Computed values

crystal	case	method	remark	result
gas-phase formation of TaH2Cl3 and HCl from TaHCl4 and H2 by protonolysis	-	CCSD(T)//ωB97X-D3(BJ)	the same calculation in ωB97M-V missed its lab check on activation energies; its basis overbinds saddles with such heavy atoms, so the barrier is probably too low	enthalpy of activation at 298 K (singlet pathway, from separated reactants) 133.9 kJ/mol
formation of Ga(CH3CH)(C2H5)2 and HCl from Ga(C2H5)3 and a free Cl atom via gas-phase abstraction	-	ωB97M-V//ωB97X-D3(BJ)	this method missed its lab check on activation energies; the saddle lies below the separated products	enthalpy barrier at 298 K with respect to the free reactants on the doublet potential energy surface -57.9 kJ/mol
ligand redistribution ReF6(g) + SiH2Cl2(g) → ReHF5(g) + SiHCl2F(g)	-	ωB97M-V//ωB97X-D3(BJ)	not checked against measurements; strong spin-orbit coupling is left out	enthalpy barrier at 298 K with respect to the free reactants on the doublet potential energy surface 78.8 kJ/mol
gas-phase protolysis Rh(MeCp)(chd) + HI → Rh(chd)I + MeCpH	MeCpH: 1-methylcyclopentadiene, chd: 1,3-cyclohexadiene	PW6B95-D3(BJ)//ωB97X-D3(BJ)	the same calculation in ωB97M-V missed its lab check on activation energies; the saddle lies below the separated products	enthalpy of activation at 298 K (singlet pathway, from separated reactants) 45.3 kJ/mol
gas-phase ligand exchange via proton transfer Ga(CH3)3 + (CH3)3CNH2 → Ga((CH3)3CNH)(CH3)2 + CH4	-	ωB97M-V//ωB97X-D3(BJ)	this method missed its lab check on activation energies	enthalpy of activation at 298 K (singlet pathway, from separated reactants) 61.0 kJ/mol
gas-phase formation of TaF2I3 and HF from TaF3I2 and HI by protonolysis	-	r2SCAN-D4//ωB97X-D3(BJ)	the same calculation in ωB97M-V missed its lab check on activation energies; the saddle lies below the separated products	enthalpy of activation at 298 K (singlet pathway, from separated reactants) 28.8 kJ/mol
gas-phase silylation Ni(tmeda)Cl2 + SiH4 → Ni(tmeda)(SiH3)Cl + HCl	tmeda: tetramethylethylenediamine	r2SCAN-D4//ωB97X-D3(BJ)	not checked against measurements	enthalpic barrier at 298 K from infinitely separated reactants along the triplet reaction path 125.7 kJ/mol
gas-phase addition of HCOOH to MoO2Br2 to form MoO(HCOO)(OH)Br2	-	r2SCAN-D4//ωB97X-D3(BJ)	not checked against measurements	enthalpy of activation at 298 K (singlet pathway, from separated reactants) -1.5 kJ/mol
ligand redistribution In(CH3)3(g) + SiCl(CH3)3(g) → In(CH3)2Cl(g) + Si(CH3)4(g)	-	PBE0-D3(BJ)//ωB97X-D3(BJ)	not checked against measurements	enthalpy of activation at 298 K (singlet pathway, from separated reactants) 120.0 kJ/mol
the gas-phase silylation GeH4 + SiH2Cl2 → GeH3SiHCl2 + H2	-	CCSD(T)//ωB97X-D3(BJ)	not checked against measurements; its basis overbinds saddles with such heavy atoms, so the barrier is probably too low	enthalpy of activation at 298 K (singlet pathway, from separated reactants) 271.0 kJ/mol
the gas-phase protolysis Pt(CH3)2(cod) + CH3SH → Pt(CH3S)(CH3)(cod) + CH4	cod: 1,5-cyclooctadiene	PW6B95-D3(BJ)//ωB97X-D3(BJ)	the same calculation in ωB97M-V missed its lab check on activation energies	enthalpy of activation at 298 K (singlet pathway, from separated reactants) 100.5 kJ/mol
gas-phase abstraction reaction of Sn(CH3)4 with CH3 to give Sn(CH2)(CH3)3 and CH4	-	PBE0-D3(BJ)//ωB97X-D3(BJ)	the same calculation in ωB97M-V missed its lab check on activation energies	enthalpy barrier at 298 K with respect to the free reactants on the doublet potential energy surface 38.7 kJ/mol
gas-phase formation of B(CH3)2(OCH3) and CH4 from B(CH3)3 and CH3OH by protonolysis	-	ωB97M-V//ωB97X-D3(BJ)	this method missed its lab check on activation energies	enthalpy of activation at 298 K (singlet pathway, from separated reactants) 77.3 kJ/mol
gas-phase formation of SiH3NHN(CH3)2 and HN(CH3)2 from SiH3N(CH3)2 and (CH3)2NNH2 by protonolysis	-	PW6B95-D3(BJ)//ωB97X-D3(BJ)	the same calculation in ωB97M-V missed its lab check on activation energies	enthalpy of activation at 298 K (singlet pathway, from separated reactants) 94.4 kJ/mol
the gas-phase abstraction Ta(CH3)3Cl2 + Br → Ta(CH2)(CH3)2Cl2 + HBr	-	r2SCAN-D4//ωB97X-D3(BJ)	the same calculation in ωB97M-V missed its lab check on activation energies; the saddle lies below the separated products	enthalpy barrier at 298 K with respect to the free reactants on the doublet potential energy surface 10.1 kJ/mol
the gas-phase protolysis Ta(CH3)3Cl2 + CH3CH2OH → Ta(CH3CH2O)(CH3)3Cl + HCl	-	PW6B95-D3(BJ)//ωB97X-D3(BJ)	the same calculation in ωB97M-V missed its lab check on activation energies	enthalpy of activation at 298 K (singlet pathway, from separated reactants) 15.7 kJ/mol
formation of Ti(CH2)Cl3 and OH from Ti(CH3)Cl3 and a free O atom via gas-phase abstraction	-	r2SCAN-D4//ωB97X-D3(BJ)	the same calculation in ωB97M-V missed its lab check on activation energies; a lower saddle may exist	enthalpic barrier at 298 K from infinitely separated reactants along the triplet reaction path -18.9 kJ/mol
the gas-phase ligand exchange TaBr5 + SiH2I2 → TaBr4I + SiH2BrI	-	ωB97M-V//ωB97X-D3(BJ)	not checked against measurements	enthalpy of activation at 298 K (singlet pathway, from separated reactants) 63.8 kJ/mol
gas-phase abstraction reaction of SiH2I2 with CF3 to give SiHI2 and CHF3	-	ωB97M-V//ωB97X-D3(BJ)	this method missed its lab check on activation energies	enthalpy barrier at 298 K with respect to the free reactants on the doublet potential energy surface 11.8 kJ/mol
NbBr5 + SiH2Cl2 → Nb(SiHCl2)Br4 + HBr (silylation, gas phase)	-	PBE0-D3(BJ)//ωB97X-D3(BJ)	not checked against measurements	enthalpy of activation at 298 K (singlet pathway, from separated reactants) 101.6 kJ/mol
gas-phase ligand exchange via proton transfer WCl6 + (CH3)3CNH2 → W((CH3)3CNH)Cl5 + HCl	-	r2SCAN-D4//ωB97X-D3(BJ)	the same calculation in ωB97M-V missed its lab check on activation energies	enthalpy of activation at 298 K (singlet pathway, from separated reactants) 82.7 kJ/mol
ligand redistribution InHCl2(g) + SiH4(g) → InH2Cl(g) + SiH3Cl(g)	-	r2SCAN-D4//ωB97X-D3(BJ)	not checked against measurements	enthalpy of activation at 298 K (singlet pathway, from separated reactants) 67.8 kJ/mol
gas-phase formation of SiI2(OCH3)2 and CH3OH from SiI(OCH3)3 and HI by protonolysis	-	ωB97M-V//ωB97X-D3(BJ)	this method missed its lab check on activation energies	enthalpy of activation at 298 K (singlet pathway, from separated reactants) 80.5 kJ/mol
the gas-phase ligand exchange Ga(CH3)3 + Si(CH3)3(N(CH3)2) → Ga(N(CH3)2)(CH3)2 + Si(CH3)4	-	r2SCAN-D4//ωB97X-D3(BJ)	not checked against measurements	enthalpy of activation at 298 K (singlet pathway, from separated reactants) 100.5 kJ/mol